First-principles data

We ran HSE on SnSO4 (Pnma) and found that its calculated direct gap Eg^dir is 5.42 eV and its calculated Eg (with SOC) is 5.23 eV.

When Al15YAs16S48 (Cm, monoclinic) is calculated with optB86b-vdW, the calculated VBM–CBM gap is 1.01 eV.

When Sc8Te (P-62m, hexagonal) is calculated with r²SCAN+rVV10, the volumetric mass density is 3.72 g/cc, the decomposition energy (negative if stable) is 11 meV atom⁻¹, the crystal binding energy relative to isolated atoms is 4.33 eV per atom and the density of states at the Fermi energy is 0.96 per eV per atom.

When MgZn7Te8O32 (C2) is calculated with r²SCANh, the average volume per atom is 11.0 Å³ per atom.

We ran a learned potential, harmonic, on a structure that the potential relaxed and DFT didn't on orthorhombic LaYO3 (Pnma) and found that its lowest Γ-point optical phonon frequency from a machine-learned potential (negative if imaginary) is 73 cm⁻¹, its highest zone-centre mode wavenumber from an ML force field neglecting LO/TO splitting is 621 cm⁻¹, its phonon ω_min over cell-doubling q (ML potential, < 0 if imaginary) is -7 cm⁻¹ and its highest phonon wavenumber calculated with a machine-learning force field is 621 cm⁻¹.

We ran r²SCAN on Zn at infinite dilution in Ir2Fe3 (C2/m, monoclinic) and found that its Zn solution energy E_sol is -0.19 eV, its E_sol(Zn) at the solubility limit is 0.13 eV and its misfit volume of Zn is 1.6 Å³.

When TiBe3Cd4Sn8P16 (I-4) is calculated with r²SCAN, the magnetic moment per atom is 0.00 μB/atom.

When ScTi4N6 (Cmcm) is calculated with r²SCAN, the surface energy γ of the lowest-energy face in its most stable termination at the nitrogen-rich limit is 1.52 J/m2.

We ran r²SCAN on Cu3Gd3Sb4 (I-43d, cubic) and found that its volumetric mass density is 8.59 g/cc, its decomposition energy (negative if stable) is -2 meV atom⁻¹ and its crystal binding energy relative to isolated atoms is 4.22 eV per atom.

When Bi5MgLa3 (P6_3/mcm, hexagonal) is calculated with r²SCAN, the bulk modulus is 53 GPa.

When a native C interstitial (C_i) in TaHf2C3 (Pnma, orthorhombic) is calculated with r²SCAN, the E_bind (single C interstitial) is -4.17 eV, the volume change on inserting one C atom is 12.1 Å³ and the ΔM_tot of the cell on adding one C atom is 0.00 μ_B.

We ran r²SCAN on BeTi36 (P-3m1, trigonal) (ISPIN = 1) and found that its average volume per atom is 17.2 Å³ per atom.